DFT results

- aqueous-phase reaction between Si(OH)2(OSiH3)(CH2CH3) and H2O forming Si(OH)3(CH2CH3) and SiH3(OH), undissociated molecules at 1 mol/L in pure water, no explicit solvent: LC-ωPBE-D3(BJ)/SMD//B3LYP-D4 (remark: checked against only a few measurements) reaction free energy at 25 °C 8.8 kJ/mol
- aqueous-phase reaction between H2O and SiH(OH)2(GeH3) forming SiH(OH)3 and GeH4, undissociated molecules at 1 mol/L in pure water, no explicit solvent: r2SCAN-D4/SMD//B3LYP-D4 (remark: checked against only a few measurements) reaction free energy at 25 °C -110.1 kJ/mol
- aqueous HF + Zr(OH)3(OHf(OH)3) reaction that gives HfF(OH)3 + Zr(OH)4, undissociated molecules at 1 mol/L in pure water, no explicit solvent: ωB97M-V/C-PCM//B3LYP-D4 (remark: checked against only a few measurements) reaction free energy at 25 °C -48.9 kJ/mol
- aqueous-phase reaction between HF and Si(OH)3(OSiH3) forming SiH3(OH) and SiF(OH)3, undissociated molecules at 1 mol/L in pure water, no explicit solvent: PBE0-D3(BJ)/SMD//B3LYP-D4 (remark: checked against only a few measurements; the continuum hydrates HF too weakly) reaction free energy at 25 °C -27.8 kJ/mol
- aqueous reaction HF + H15FSi10 (SMILES F[Si]12[SiH2][SiH]3[SiH2][SiH]([SiH2][SiH]([SiH2]3)[SiH2]1)[SiH2]2) → H16F2Si10 (SMILES F[Si]1(F)[SiH2][SiH]2[SiH2][SiH]([SiH3])[SiH2][SiH]([SiH2]2)[SiH2]1), undissociated molecules at 1 mol/L in pure water, no explicit solvent: PBE0-D3(BJ)/SMD//B3LYP-D4 (remark: checked against only a few measurements; the continuum hydrates HF too weakly) reaction free energy at 25 °C -65.6 kJ/mol
- the aqueous reaction H2O + H15FOSi10 (SMILES O[Si]1(F)[SiH]2[SiH2][SiH]3[SiH2][SiH]([SiH2]2)[SiH2][SiH]1[SiH2]3) → H17FO2Si10 (SMILES O[Si](O)(F)[SiH]1[SiH2][SiH]2[SiH2][SiH2][SiH2][SiH]([SiH2]2)[SiH2]1), undissociated molecules at 1 mol/L in pure water, no explicit solvent: ωB97M-V/SMD//B3LYP-D4 (remark: checked against only a few measurements) reaction free energy at 25 °C -79.3 kJ/mol, electronic energy of reaction -103.6 kJ/mol
- aqueous reaction H2O2 + H16OSi10 (SMILES O[SiH]1[SiH]2[SiH2][SiH]3[SiH2][SiH]([SiH2]2)[SiH2][SiH]1[SiH2]3) → H2O + H16O2Si10 (SMILES O[SiH]1O[SiH]2[SiH2][SiH]3[SiH2][SiH]([SiH2]2)[SiH2][SiH]1[SiH2]3), undissociated molecules at 1 mol/L in pure water, no explicit solvent: LC-ωPBE-D3(BJ)/SMD//B3LYP-D4 (remark: checked against only a few measurements) reaction free energy at 25 °C -487.4 kJ/mol
- the aqueous reaction H2O + SiH4 → SiH3(OH) + H2, undissociated molecules at 1 mol/L in pure water, no explicit solvent: ωB97M-V/SMD//B3LYP-D4 (remark: checked against only a few measurements) reaction free energy at 25 °C -55.1 kJ/mol, electronic energy of reaction -43.2 kJ/mol
- the aqueous reaction NH3 + Si(OH)3(OB(OH)2) → B(OH)2(NH2) + Si(OH)4, undissociated molecules at 1 mol/L in pure water, no explicit solvent: ωB97M-V/C-PCM//B3LYP-D4 (remark: checked against only a few measurements) reaction free energy at 25 °C 23.4 kJ/mol
- the aqueous reaction HF + Si(GeH3)3(OSiH3) → SiF(GeH3)2(OSiH3) + GeH4, undissociated molecules at 1 mol/L in pure water, no explicit solvent: LC-ωPBE-D3(BJ)/SMD//B3LYP-D4 (remark: checked against only a few measurements; the continuum hydrates HF too weakly) reaction free energy at 25 °C -107.1 kJ/mol
- aqueous-phase process H3PO4 + Si(OH)(OSiH3)3 → H2O + Si(OSiH3)3(OP(O)(OH)2), undissociated molecules at 1 mol/L in pure water, no explicit solvent: ωB97M-V/SMD//B3LYP-D4 (remark: checked against only a few measurements) reaction free energy at 25 °C 6.7 kJ/mol, electronic energy of reaction -19.7 kJ/mol
- the aqueous reaction H2O2 + V(O)(OH)2(OV(O)(OH)2) → V(O)(OH)3 + V(O)(OH)2(OOH), undissociated molecules at 1 mol/L in pure water, no explicit solvent: ωB97M-V/SMD//B3LYP-D4 (remark: checked against only a few measurements) reaction free energy at 25 °C 6.6 kJ/mol, electronic energy of reaction 9.8 kJ/mol